Calculated properties

[PBEsol ΔSCF on r²SCAN geometries] cubic indium oxide, nearest-neighbor Mo(In)–Al(In) pair, charge +3, on the In site with 6 O at 2.18 Å and the In site with 6 O at 2.13 to 2.23 Å, atom: Al with 5 O at 1.85 to 1.97 Å, part of the defect (remark: such values missed their lab check, which had only other elements): Al 2p core-level binding energy shift relative to substitutional Al on the In site in charge state 0 = 0.96 eV
[PBEsol ΔSCF on HSE06 geometries] Al2O3 on GaN(0001), Al atom (bonded to 4 O at 1.76 to 1.80 Å; 2.5 Å from the defect's centre; 1.6 Å into the amorphous Al2O3 from the interface at the N face (000-1) of GaN) at an N vacancy (charge +1; 0.9 Å into the GaN from the interface at the N face (000-1) of GaN) in a stack (remark: atoms' shifts narrowly missed their lab check; one small model of the interface; the glass has partly ordered; the frozen core made Al's shifts 12% off in test molecules): defect-induced shift in the Al 2p binding energy of the same atom = 0.69 eV, initial-state Al 2p binding energy shift relative to the same atom in the defect-free structure = 0.53 eV, core-hole screening contribution to the Al 2p shift with respect to the same atom in the absence of the defect = 0.16 eV
[PBEsol ΔSCF on r²SCAN geometries] monoclinic HfO2 in P21/c, Al on Hf's site next to S on O's site, charge +3, on the O site with 3 Hf at 2.04 to 2.14 Å, atom: Al with 5 O at 1.83 to 2.00 Å, 1 S at 2.30 Å and 2 Hf at 2.76 to 2.83 Å, part of the defect (remark: such values missed their lab check, which had only other elements): Al 2p core-level binding energy shift relative to substitutional Al on the Hf site in charge state -1 = 0.19 eV
[r²SCAN ΔSCF] α-alumina, nearest-neighbor V(O)–La(Al) pair, charge +2, atom: Al with 5 O at 1.75 to 1.94 Å, 2.2 Å from the defect (remark: such values missed their lab check, which had only other elements): binding-energy shift of the Al 2p photoemission peak from its position in the defect-free material = 0.87 eV, Al 2p BE shift due to initial-state effects, relative to the perfect lattice = 0.95 eV, final-state relaxation contribution to the Al 2p BE shift from the perfect-lattice value = -0.08 eV
[r²SCAN ΔSCF on HSE06 geometries] amorphous Al2O3 film on amorphous In3GaZn2O8, Al atom (bonded to 5 O at 1.79 to 1.94 Å; 2.3 Å from the defect's centre; 5.5 Å into the amorphous Al2O3 from the other interface) at an O vacancy (charge 0; 4.2 Å into the amorphous Al2O3 from the interface) in a stack (remark: atoms' shifts narrowly missed their lab check; one small model of the interface; the frozen core made Al's shifts 12% off in test molecules): defect-induced shift in the Al 2p binding energy of the same atom = -0.26 eV
[PBEsol ΔSCF on HSE06 geometries] amorphous HfO2 film on amorphous Al2O3, Al atom (bonded to 3 O at 1.78 to 1.80 Å and 1 Al at 2.70 Å; 1.5 Å from the defect's centre; 5.6 Å into the amorphous Al2O3 from the interface) at an O vacancy (charge 0; 4.2 Å into the amorphous Al2O3 from the interface) in a stack (remark: atoms' shifts narrowly missed their lab check; one small model of the interface; the frozen core made Al's shifts 12% off in test molecules): defect-induced shift in the Al 2p binding energy of the same atom = -0.73 eV, initial-state Al 2p binding energy shift relative to the same atom in the defect-free structure = -0.14 eV, core-hole screening contribution to the Al 2p shift with respect to the same atom in the absence of the defect = -0.59 eV
[r²SCAN ΔSCF on HSE06 geometries] pseudomorphic Al0.25Ga0.75N on GaN(0001), Al atom (bonded to 3 N at 1.88 to 1.90 Å; 1.9 Å from the defect's centre; 3.6 Å into the Al0.25Ga0.75N from the interface at the N face (000-1) of GaN) at an N vacancy (charge 0; spin moment 1 μB; 4.1 Å into the Al0.25Ga0.75N from the interface at the N face (000-1) of GaN) in a stack (remark: atoms' shifts narrowly missed their lab check; one small model of the interface; the alloy is an ordered stand-in; the mean of any spin-split line; includes a move of the unpaired electrons, which photoemission may not show; the frozen core made Al's shifts 12% off in test molecules): ΔBE(Al 2p) vs. the interior average of defect-free Al0.25Ga0.75N = -0.03 eV
[HSE06 ΔSCF] amorphous Al2O3 on β-Ga2O3(-201), Al atom (bonded to 4 O at 1.80 to 1.87 Å; 1.9 Å from the defect's centre; 2.6 Å into the amorphous Al2O3 from the interface) at an O vacancy (charge 0; 1.0 Å into the amorphous Al2O3 from the interface) in a stack (remark: atoms' shifts narrowly missed their lab check; one small model of the interface; the glass has partly ordered; the frozen core made Al's shifts 12% off in test molecules): defect-induced shift in the Al 2p binding energy of the same atom = -0.12 eV
[PBEsol ΔSCF on r²SCAN geometries] 4H-silicon carbide, nearest-neighbor C(i)–Al(Si) pair, 4H polytype, charge +1, on the Si site with 4 C at 1.89 to 1.90 Å and the C site with 4 Si at 1.89 Å, atom: Al with 5 C at 1.93 to 2.46 Å, part of the defect (remark: such values missed their lab check, which had only other elements): Al 2p core-level binding energy shift relative to substitutional Al on the Si site in charge state -1 = 1.38 eV
[HSE06 ΔSCF] amorphous Al2O3 film on amorphous InGaZnO4, Al atom (bonded to 4 O at 1.75 to 1.99 Å; 3.8 Å from the defect's centre; 2.9 Å into the amorphous Al2O3 from the interface) at an O vacancy with added F (charge +1; 0.9 Å into the amorphous Al2O3 from the interface) in a stack (remark: atoms' shifts narrowly missed their lab check; one small model of the interface; includes a wider rearrangement of the stack; atoms move off their sites; the frozen core made Al's shifts 12% off in test molecules): defect-induced shift in the Al 2p binding energy of the same atom = 1.10 eV
[HSE06 ΔSCF] amorphous Al2O3 on amorphous SiO2, Al atom (bonded to 1 H at 1.63 Å and 3 O at 1.71 to 1.74 Å; bonded to the added H; 2.3 Å into the amorphous Al2O3 from the interface) at an O vacancy with added 2 H (charge 0; 2.2 Å into the amorphous Al2O3 from the interface) in a stack (remark: atoms' shifts narrowly missed their lab check; one small model of the interface; the frozen core made Al's shifts 12% off in test molecules): Al 2p core-level shift with respect to the mean binding energy in the interior of a-Al2O3 without the defect = -0.56 eV
[HSE06 ΔSCF on r²SCAN geometries] cubic yttrium oxide in Ia-3, No. 206, nearest-neighbor H(i)–Al(Y) pair, charge +1, on the Y site with 6 O at 2.25 to 2.33 Å, atom: Al with 4 O at 1.82 to 1.84 Å, part of the defect (remark: such values missed their lab check, which had only other elements): Al 2p core-level binding energy shift relative to substitutional Al on the Y site in charge state 0 = 0.34 eV